## bare (111)-oriented rhodium surface, surface Rh atom (bonded to 9 Rh, and to N of the adsorbate; 0.3 Å above the adsorbate-free surface's top heavy atom; one of 3 alike) beside intact adsorbed ZrCp(NMe2)3, areal coverage of 1.01 per square nanometer
r²SCAN ΔSCF on r²SCAN+rVV10 geometries results
remark: its lab check passed, but had no case like this
BE(Rh 3d5/2) relative to the Fermi edge with single-line experimental calibration: 307.20 eV
ΔE_B(Rh 3d5/2) relative to the substrate line: -0.02 eV
initial-state Rh 3d5/2 chemical shift referenced to the substrate signal: -0.22 eV
core-hole screening contribution to the Rh 3d5/2 BE shift relative to the substrate signal: 0.20 eV